Simulation summary

Au2InTe3(1 1 0) surface (Cc) | r2SCAN+rVV10 | specific surface energy 0.4 J/m^2
CuBe2GaSe4 (I-4), temperature: 300 | Boltzmann equation in r2SCAN | average κL at 300 K (BTE, r2SCAN) 14.65 W/m-K | smallest principal value of the lattice thermal conductivity tensor at 300 K calculated with the r²SCAN functional 14.28 W/m-K | lattice thermal conductivity anisotropy κ_max/κ_min at 300 K (r2SCAN) 1.04 | r2SCAN average phonon linewidth-to-frequency ratio at 300 K 0.8 % | off-diagonal share of the lattice thermal conductivity at 300 K from r2SCAN Boltzmann transport 0.58 %
Zr3NiO (Cmcm) | r²SCAN | phonon-limited resistivity at 300 K along the most conductive direction (r2SCAN, with any spin-orbit correction) 49.27 μΩ cm
PuHg8 (I4/mmm) | r²SCAN | E_f -0.1 eV/atom
MnTaO4 (P21/c), temperature: 300 | Boltzmann equation in r2SCAN | ⟨Γ/ω⟩ (phonon BTE, r2SCAN, 300 K) 3.31 % | off-diagonal share of the lattice thermal conductivity at 300 K from r2SCAN Boltzmann transport 10.54 %
ZnBeTe2 (P-4m2) | HSEsol | E_f -0.5 eV/atom
Mn3PdS6 (C2/m) | HSE | calculated min. direct gap 1.25 eV
clinopyroxene CaFeSi2O6 | r2SCAN+U+rVV10 | incompressibility 124 GPa; vs measured: bulk modulus = 119 GPa (hedenbergite, K' assumed 4, DAC powder XRD)